| Formula | Space group | Functional | Result |
|---|---|---|---|
| FeIr | I41/amd | DFT-r2SCAN | average net Bader charge per Fe atom 0.68 e; average net Bader charge per Ir atom -0.68 e |
| Ag2ZnO4 | I41/a, No. 88 | DFT-r2SCAN | average net Bader charge per Ag atom 1.12 e; average net Bader charge per Zn atom 1.40 e; average net Bader charge per O atom -0.91 e |
| Pr6Fe13Au | I4/mcm, No. 140 | DFT-r2SCAN | average net Bader charge per Pr atom 1.02 e; average net Bader charge per Fe atom -0.32 e; average net Bader charge per Au atom -2.01 e |
| Cs2BaPu3O12 | P-1, No. 2 | r2SCAN+U | average net Bader charge per Cs atom 0.91 e; average net Bader charge per Ba atom 1.65 e; average net Bader charge per Pu atom 2.76 e; average net Bader charge per O atom -0.98 e |
| Ta4AlC2 | Cmcm, No. 63 | DFT-r2SCAN | average net Bader charge per Ta atom 1.01 e; average net Bader charge per Al atom 0.01 e; average net Bader charge per C atom -2.02 e |
| CrZrVO6 | P42nm, No. 102 | r2SCAN+U | average net Bader charge per Cr atom 1.94 e; average net Bader charge per Zr atom 2.69 e; average net Bader charge per V atom 2.41 e; average net Bader charge per O atom -1.17 e |
| Y4AlN3 | P63/mmc, No. 194 | DFT-r2SCAN | average net Bader charge per Y atom 1.81 e; average net Bader charge per Al atom -1.26 e; average net Bader charge per N atom -1.99 e |
| Cd3PI2Cl | Pm, No. 6 | r2SCAN+rVV10 | average net Bader charge per Cd atom 0.78 e; average net Bader charge per P atom -0.81 e; average net Bader charge per I atom -0.44 e; average net Bader charge per Cl atom -0.65 e |